Crystal	Space group	Functional	Remark	Result
orthorhombic Hf4Fe3Pd	#47	r2SCAN	-	formation energy -0.25 eV/atom
triclinic Fe9Ti7O24	#1	r²SCAN+U	-	other spins edge below the valence band top 0.09 eV; other spins edge above the conduction band bottom 0.40 eV
monoclinic Mn2Ti3S8	#12	r2SCAN	-	distance to the next valence band of its spin 0.15 eV
tetragonal CaAg2Zn2	#139	r2SCAN	metallic, and in good metals electrons carry most of the heat	electronic thermal conductivity by Wiedemann Franz at 300 K 74 W/(m K); bulk over shear modulus 3.86; longitudinal sound speed 3.68 km/s; transverse sound speed 1.61 km/s; mean sound speed 1.82 km/s; Debye temperature 200 K; minimum lattice thermal conductivity 0.52 W/(m K)
tetragonal TiTaMoMn	#99	r2SCAN	-	volume 15.8 Å³/atom
cubic TiMn2Co	#216	r2SCAN	-	formation energy -0.13 eV/atom
CaLaCuSe3	Pnma	r²SCAN + spin-orbit coupling	-	valence spin splitting 0.00 meV; valence spin splitting coefficient α 0.00 eV Å; conduction spin splitting 0.00 meV; conduction spin splitting coefficient α 0.00 eV Å
orthorhombic CaSn2Te4	#63	r²SCAN+rVV10	-	elastic constant (C44) 13.3 GPa; elastic constant (C55) 18.8 GPa; elastic constant (C66) 31.6 GPa